crystal  space group  case  method  theoretical band gap [eV]  measured
cubic W₃Ru  Pm-3n  on the lattice of Ta3Ru  LDA  0.0  -
tetragonal SrC₂  -  -0.5% biaxial strain in the (100) plane  PBE0  3.6  -
tetragonal K₂Ca₂BiAs  P4mm  +0.75% biaxial strain in the (001) plane  PBEsol  1.0  -
wurtzite MgSe  -  +1.2% biaxial strain in the (11-20) plane  LDA  2.3  unstrained MgSe (zincblende, F-43m): band gap = 4.0 eV
tetragonal AlB₃N₄  P-4m2  at 3 GPa  HSE06  4.7  -
tetragonal Ta₂NbC₂Si  I4mm  on the lattice of Ta2VC2Si  HSE06  0.0  -
orthorhombic W₂Cr₃Fe  Amm2  on the lattice of W2Cr3Mo  PBEsol  0.0  -
tetragonal MgLi₂SnTe₄  I-4  at 3 GPa  r2SCAN  1.4  -
monoclinic Ca₂PbBr₆  C2/m  +1.2% biaxial strain in the (001) plane  evGW0@PBEsol  5.0  -
InAlPAs  R3m  -1% biaxial strain in the (0001) plane  HSE06  2.0  -
orthorhombic MgZn₂SSe₂  Cmc2₁  -  HISS  3.6  -
trigonal CdGe₃C₂  P3m1  at 5 GPa  LDA  0.0  -
cubic ZrHfRu₂  Fm-3m  -  HSE06  0.0  -
V3TiC4  Cmmm  -  HSE06  0.0  -
tetragonal Nb₄Ni₄SiGe₃  I4mm  -  MN15-L  0.0  -
rhombohedral RbK₄CuSb₂  R-3m  -  PBEsol  0.8  -